We ran DFT (PBE) on LaSeI (space group R-3m) and found that its net moment is 0.00 μB per atom.
We ran r²SCANh on BeIn2S4 (space group Fd-3m) and found that its net moment is 0.00 μB per atom.
When Cs3LuCl6 (space group Fm-3m) is calculated with r²SCAN0, the net moment is 0.00 μB per atom.
We ran r²SCAN+U on Li2MgCo3O8 (space group C2/m) (remark: the magnetic order is undecided) and found that its net moment is 0.07 μB per atom.